Compound & Space group & Functional & Result \\
\hline
SrAg$_{2}$BiSb & #129 & r²SCAN+rVV10 & field gradient Vzz (Sr) 2.35 ×10²¹ V/m²; field gradient's asymmetry (Sr) 0.00; quadrupole coupling size (Sr) 17.3 MHz; highest NQR line (Sr) 2.88 MHz; field gradient Vzz (Bi) -47.7 ×10²¹ V/m²; field gradient's asymmetry (Bi) 0.00 \\
MnAsO4 & P21/c & r²SCAN+U & field gradient Vzz (As) 2.27 ×10²¹ V/m²; field gradient's asymmetry (As) 0.97; quadrupole coupling size (As) 17.1 MHz; highest NQR line (As) 9.78 MHz \\
CaRh$_{6}$Zn$_{5}$ & #71 & r2SCAN meta-GGA & field gradient Vzz (Ca) 0.27 ×10²¹ V/m²; field gradient's asymmetry (Ca) 0.69; quadrupole coupling size (Ca) 0.262 MHz; highest NQR line (Ca) 0.053 MHz \\
K$_{2}$CdCr$_{2}$O$_{8}$·2H$_{2}$O & #2 & r2SCAN meta-GGA & field gradient Vzz (K) 1.06 ×10²¹ V/m²; field gradient's asymmetry (K) 0.48; quadrupole coupling size (K) 1.55 MHz; highest NQR line (K) 0.805 MHz; field gradient Vzz (Cd) -3.64 ×10²¹ V/m²; field gradient's asymmetry (Cd) 0.92 \\
Sr$_{2}$YAlCr$_{2}$O$_{7}$ & #46 & r²SCAN+U & field gradient Vzz (Al) -3.01 ×10²¹ V/m²; field gradient's asymmetry (Al) 0.11; quadrupole coupling size (Al) 10.7 MHz; highest NQR line (Al) 3.20 MHz; field gradient Vzz (Cr) 3.96 ×10²¹ V/m²; field gradient's asymmetry (Cr) 0.21 \\
FrGdCdSe$_{3}$ & #63 & r²SCAN+rVV10 & field gradient Vzz (Cd) -7.25 ×10²¹ V/m²; field gradient's asymmetry (Cd) 0.02 \\
V$_{3}$Mo$_{3}$Al$_{2}$ & #155 & r2SCAN meta-GGA & field gradient Vzz (V) 2.45 ×10²¹ V/m²; field gradient's asymmetry (V) 0.26; quadrupole coupling size (V) 3.07 MHz; highest NQR line (V) 0.654 MHz; field gradient Vzz (Mo) 15.9 ×10²¹ V/m²; field gradient's asymmetry (Mo) 0.10 \\
YV$_{2}$Si$_{2}$ & #139 & r2SCAN meta-GGA & field gradient Vzz (Si) 1.86 ×10²¹ V/m²; field gradient's asymmetry (Si) 0.00 \\